## wurtzite BeO with 8.33% Zn on the cation sublattice, 0 GPa, Be₄₄Zn₄O₄₈ quasirandom supercell, single configuration, one polar domain
DFT (PBEsol) results
remark: not checked against measurements
33 component of the piezoelectric strain tensor d: 1.4 pm/V
31 component of the piezoelectric strain tensor d: -0.8 pm/V
15 component of the piezoelectric strain tensor d: -1.0 pm/V
piezoelectric strain coefficient d33,f of a laterally clamped film, along c: 1.09 pm/V

## wurtzite AlN with 4.17% Gd on the cation sublattice, 0 GPa, Al₄₆Gd₂N₄₈ quasirandom supercell, single configuration, one polar domain
HSE06 hybrid DFT results
remark: the same calculation in r2SCAN+rVV10 missed its lab check
33 component of the piezoelectric strain tensor d: 6.0 pm/V
31 component of the piezoelectric strain tensor d: -2.5 pm/V
15 component of the piezoelectric strain tensor d: -3.1 pm/V
piezoelectric strain coefficient d33,f of a laterally clamped film, along c: 4.42 pm/V

## wurtzite Ga₀.₇₅Sc₀.₂₅N with 4.17% Lu on the cation sublattice, 0 GPa, Ga₃₄Sc₁₂Lu₂N₄₈ quasirandom supercell, single configuration, one polar domain
DFT (PBEsol) results
remark: the same calculation in r2SCAN+rVV10 missed its lab check
33 component of the piezoelectric strain tensor d: 11.4 pm/V
31 component of the piezoelectric strain tensor d: -4.5 pm/V
15 component of the piezoelectric strain tensor d: -3.7 pm/V
piezoelectric strain coefficient d33,f of a laterally clamped film, along c: 6.90 pm/V

## polar orthorhombic (Pca21) Hf₀.₅Zr₀.₅O₂ with La on 6.25% of the cation sites and Ta on 6.25% of the cation sites, σ = 0, Hf₁₄Zr₁₄La₂Ta₂O₆₄ SQS (one configuration), monodomain, direction 1 = longest axis, direction 3 = +P defined from the fluorite structure
DFT (PBEsol) results
remark: not checked against measurements
33 component of the piezoelectric strain tensor d: -2.9 pm/V
31 component of the piezoelectric strain tensor d: -3.4 pm/V
32 component of the piezoelectric strain tensor d: -1.8 pm/V
15 component of the piezoelectric strain tensor d: -3.1 pm/V
24 component of the piezoelectric strain tensor d: 9.4 pm/V
piezoelectric strain coefficient d33,f of a laterally clamped film, along c: -4.59 pm/V

## wurtzite-structure Ga₀.₇₅Sc₀.₂₅N with 12.5% anion-site occupancy by oxygen and 4.17% charge-compensating metal-site vacancies, 0 GPa, Ga₃₄Sc₁₂N₄₂O₆ quasirandom supercell, single configuration, one polar domain
DFT-LDA results
remark: the same calculation in r2SCAN+rVV10 missed its lab check
33 component of the piezoelectric strain tensor d: 9.9 pm/V
31 component of the piezoelectric strain tensor d: -3.7 pm/V
15 component of the piezoelectric strain tensor d: -3.5 pm/V
piezoelectric strain coefficient d33,f of a laterally clamped film, along c: 6.54 pm/V

## polar orthorhombic Hf₀.₅Zr₀.₅O₂ doped with 6.25% Y (cation-site basis) with both compensating (1.56%) and uncompensated (1.56%) vacancies on the O sites, σ = 0, Hf₁₅Zr₁₅Y₂O₆₂ SQS (one configuration), monodomain, direction 1 = longest axis, direction 3 = +P defined from the fluorite structure
HSE06 hybrid DFT results
remark: not checked against measurements
33 component of the piezoelectric strain tensor d: -1.9 pm/V
31 component of the piezoelectric strain tensor d: -3.2 pm/V
32 component of the piezoelectric strain tensor d: -2.0 pm/V
15 component of the piezoelectric strain tensor d: -3.8 pm/V
24 component of the piezoelectric strain tensor d: 5.9 pm/V
piezoelectric strain coefficient d33,f of a laterally clamped film, along c: -3.39 pm/V

## wurtzite GaN with 25% Sc on the cation sublattice, 0 GPa, Ga₃₆Sc₁₂N₄₈ quasirandom supercell, single configuration, one polar domain
r2SCAN meta-GGA results
remark: the same calculation in r2SCAN+rVV10 missed its lab check
33 component of the piezoelectric strain tensor d: 8.2 pm/V
31 component of the piezoelectric strain tensor d: -3.3 pm/V
15 component of the piezoelectric strain tensor d: -3.0 pm/V
piezoelectric strain coefficient d33,f of a laterally clamped film, along c: 5.30 pm/V

## Pca2₁ ZrO₂ with 6.25% Sb on cation sites, compensated by vacancies on 1.56% of O sites, σ = 0, Zr₃₀Sb₂O₆₃ SQS (one configuration), monodomain, direction 1 = longest axis, direction 3 = +P defined from the fluorite structure
HSE06 hybrid DFT results
remark: not checked against measurements
33 component of the piezoelectric strain tensor d: -1.2 pm/V
31 component of the piezoelectric strain tensor d: -4.4 pm/V
32 component of the piezoelectric strain tensor d: -2.4 pm/V
15 component of the piezoelectric strain tensor d: -4.8 pm/V
24 component of the piezoelectric strain tensor d: 7.3 pm/V
piezoelectric strain coefficient d33,f of a laterally clamped film, along c: -3.14 pm/V